Computed values

Compound, Symmetry, System, Method, Remark, Result
intermetallic La5Ru, C2/m, ruthenium-99 Mössbauer spectra, r²SCAN, -, zz component of the Ru electric-field-gradient tensor in its principal axis system -17.6 ×10²¹ V/m²; EFG asymmetry parameter η at the Ru site 0.18
intermetallic SrLaY2Fe, P4/mmm, -, r²SCAN, -, mean spins by Hirshfeld partitioning (Fe) 1.47 μB
BaPt2Si4 (barium platinum silicide), I4/mmm, -, r²SCAN, -, zz component of the Pt electric-field-gradient tensor in its principal axis system 5.65 ×10²¹ V/m²; EFG asymmetry parameter η at the Pt site 0.00
intermetallic Pd3In, Pm-3m, "neutral In vacancy, In-rich chemical potentials", r²SCAN, "ends as Pd on In's site, 4.9 Å from a vacancy of Pd", Δμ_tot 0.0 μB
Ca6NiAs2 (calcium nickel arsenide), P-62m, -, r2SCAN+rVV10, -, ΔE_hull 86 meV per atom; E_coh per atom 3.42 eV per atom; total density of states (TDOS) at E_F 0.39 per eV per atom; unrenormalised electronic heat capacity coefficient 8.28 mJ/(mol K²); D_calc 3.16 g/cm3
intermetallic NaCePd2In4, Amm2, -, r²SCAN, -, zz component of the Na electric-field-gradient tensor in its principal axis system 0.84 ×10²¹ V/m²; EFG asymmetry parameter η at the Na site 0.89; Na NQCC (absolute value) 2.12 MHz; maximum sodium nuclear quadrupole resonance (NQR) frequency 1.19 MHz
CoSeO4·H2O, C2/c, temperature: 300 K, r2SCAN+U, -, median phonon MFP for thermal transport 20 nm; median τ_ph (heat carriers) 7.5 ps
β-Ga2O3(100) contacted by TaN, -, -, r²SCAN, -, specific interface energy γ_i -0.35 J/m^2